First-principles data

We ran GGA-PBEsol on RuNb7Si8O32 (I-42m) and found that its maximum magnetic moment on an individual atom is 2.64 μB, its saturation magnetic polarisation Js is 0.02 T, its abs(P(EF)) is 100 % and its E(lowest non-FM order) − E(FM) is -7 meV per magnetic atom. We ran r²SCAN on AlTa2O6 (P42/mnm) and found that its maximum magnetic moment on an individual atom is 0.18 μB, its saturation magnetic polarisation Js is 0.00 T and its E(lowest non-FM order) − E(FM) is -11 meV per magnetic atom.